Simulation summary

monoclinic C₄S₆ [P2₁/c, No. 14], -2% biaxial strain in the (010) plane
functional: r²SCAN+D3(BJ)
computed minimum direct band gap: 1.817 eV

tetragonal Ti₂SrCaO₆ [I4̄2m, No. 121], at 4 GPa
functional: PBEsol+SOC
computed minimum direct band gap: 2.269 eV

triclinic Bi₂SbAsS₆Se₂ [P1, No. 1]
functional: TPSSh
computed minimum direct band gap: 2.221 eV

cubic RbCs₂AsF₆ [Fm3̄m, No. 225], +2.4% biaxial strain in the (110) plane
functional: HSE06
computed minimum direct band gap: 5.805 eV
E(ε) − E(0): 2.522 meV atom⁻¹
⟨σ∥⟩ (tension positive): 0.884 GPa

CH3N3O2Se [P-1]
functional: rVV10
computed minimum direct band gap: 3.009 eV

trigonal W₂SSeTe₂ [P3m1, No. 156]
functional: GW (G0W0@r²SCAN)
computed minimum direct band gap: 1.538 eV

monoclinic Sn₂PtZrS₈ [C2/m, No. 12]
functional: PBEsol
computed minimum direct band gap: 0.686 eV

monoclinic CdAg₂SiSe₃Te [Cm, No. 8], at 0.5 GPa
functional: AK13
computed minimum direct band gap: 1.429 eV